Simulation summary

Compound; Symmetry; System; Functional; Mean radial displacement of the defect's first coordination shell (positive outward) [Å]; Maximum host-atom displacement Δr_max [Å]
strontium barium niobium oxide SrBaNb2O6; Fm-3m; neutral niobium vacancy (V_Nb), supercell size: 30 atoms; DFT-PBE; 0.178; 0.511
ordered TiTe0.25S0.75; P-6m2; neutral sulfur vacancy (V_S) (site 1 of 2), supercell size: 32 atoms; DFT-PBE; 0.068; 0.141